First-principles data

Ni1 Pd3 Pt4 Si8 (space group Pm, no. 6), ε_biax = +3% in the (001) plane by r2SCAN (remark: doubtful) -> strain energy Es 22.92 meV per atom
Bi1 S3 Sb3 Te3, two-dimensional crystal, biaxially strained in plane by +1.5% by PBE (remark: doubtful) -> ionization energy 5.08 eV
Fe8 Mn3 O16 Zn1 (space group R3m, no. 160) by PBE+U -> V/N 11.4 Å^3/atom
NiCdInZn (space group P4mm) by MACE-MPA-0 (machine-learned potential) -> elastic stiffness constant C44 35.49 GPa, νH 0.420